Computed values

| Crystal | Symmetry | System | Method | Remark | Result |
|---|---|---|---|---|---|
| In3GaTe4 (11-20) surface | R-3m | 8.6 Å film | HISS | - | DOS near E_F (about ±0.2 eV) 0.254 states/eV per atom |
| η-AuSn4 (001) surface | Ccce | 13.0 Å film | r2SCAN meta-GGA | doubtful | DOS near E_F (about ±0.2 eV) 0.407 states/eV per atom |
| Ru2PtAl3 | - | (101) film, about 11 Å thick ({310} on the underlying cubic axes) | r2SCAN meta-GGA | - | DOS near E_F (about ±0.2 eV) 0.457 states/eV per atom |
| CaFeNiAs2 | - | (100) film, about 8 Å thick | DFT (PBEsol) | not the ground state | DOS near E_F (about ±0.2 eV) 0.790 states/eV per atom; spin polarization near the Fermi level -18.86 %; maximum spin magnetic moment on a single atom 1.498 μB |
| Y2SnC (10-10) surface | P63/mmc | 6.2 Å film | HSE06 hybrid DFT | - | DOS near E_F (about ±0.2 eV) 0.632 states/eV per atom |
| ZrPd2Al5 (100) surface | I4/mmm | 10.2 Å film | HSE06 hybrid DFT | - | DOS near E_F (about ±0.2 eV) 0.273 states/eV per atom |
| Rb2TaCl6 | Fm-3m | (111) surface, 17.2 Å film | DFT (PBEsol) | - | DOS near E_F (about ±0.2 eV) 1.040 states/eV per atom |
| Sc8C2N3 | C2/m | (110) surface, 5.5 Å film | HSE06 hybrid DFT | - | DOS near E_F (about ±0.2 eV) 0.579 states/eV per atom |
| YAuAgIn | - | (110) film, about 10 Å thick, with Cu for the outermost Ag | r2SCAN meta-GGA | - | DOS near E_F (about ±0.2 eV) 0.449 states/eV per atom |
| HfRhPdSn (110) surface | F-43m | 6.9 Å film | DFT (PBEsol) | - | DOS near E_F (about ±0.2 eV) 0.593 states/eV per atom |
| Nb2CSi | P63/mmc | - | HSE06 hybrid DFT | - | DOS near E_F (about ±0.2 eV) 0.276 states/eV per atom |
| FeIr2Pd (11-20) surface | R-3m | 6.7 Å film | r2SCAN meta-GGA | - | DOS near E_F (about ±0.2 eV) 1.166 states/eV per atom; spin polarization near the Fermi level 0.63 %; maximum spin magnetic moment on a single atom 3.215 μB |
| Zr6Ga2Al | - | (10-10) film, about 13 Å thick (on the ordered crystal's own axes) | DFT-LDA | - | DOS near E_F (about ±0.2 eV) 1.436 states/eV per atom |
| CrPd8 (100) surface | I4/mmm | 16.4 Å film | r2SCAN meta-GGA | not the ground state | DOS near E_F (about ±0.2 eV) 1.508 states/eV per atom; spin polarization near the Fermi level 45.18 %; maximum spin magnetic moment on a single atom 3.380 μB |
| TiZn (101) surface | P4/mmm | 18.0 Å film | HSE06 hybrid DFT | - | DOS near E_F (about ±0.2 eV) 0.757 states/eV per atom |
| dipalladium silicide (100) surface | P4/nmm | 7.4 Å film | r2SCAN meta-GGA | - | DOS near E_F (about ±0.2 eV) 0.322 states/eV per atom |
| Ni2CuAl4 | R3m | (11-20) surface, 5.5 Å film | DFT-LDA | doubtful: the k-mesh, or the interpolation on it, may be too coarse | DOS near E_F (about ±0.2 eV) 0.617 states/eV per atom |
| BaPdGe3 | - | (100) film, about 9 Å thick, with Rh for the outermost Pd | r2SCAN meta-GGA | - | DOS near E_F (about ±0.2 eV) 0.590 states/eV per atom |
| Cu5Al | P-62m | - | HSE06 hybrid DFT | - | DOS near E_F (about ±0.2 eV) 0.219 states/eV per atom |
| Hf3Ir3GaGe2 (10-10) surface | P-62m | 16.9 Å film | HSE06 hybrid DFT | - | DOS near E_F (about ±0.2 eV) 0.353 states/eV per atom |
| Hf2AlB6 | - | (10-10) film, about 9 Å thick ({11-20} on the underlying hexagonal axes) | HSEsol+SOC | - | DOS near E_F (about ±0.2 eV) 0.295 states/eV per atom |
| BaCoAuP (100) surface | P4/nmm | 7.6 Å film | DFT (PBEsol) | - | DOS near E_F (about ±0.2 eV) 0.501 states/eV per atom; maximum spin magnetic moment on a single atom 0.000 μB |
| NbMnCoGa | F-43m | (110) surface, 6.2 Å film | DFT (PBEsol) | - | DOS near E_F (about ±0.2 eV) 0.837 states/eV per atom; spin polarization near the Fermi level -24.67 %; maximum spin magnetic moment on a single atom 2.982 μB |
| ZnInF6 (11-20) surface | R-3 | 13.2 Å film | DFT (PBEsol) | - | DOS near E_F (about ±0.2 eV) 1.032 states/eV per atom |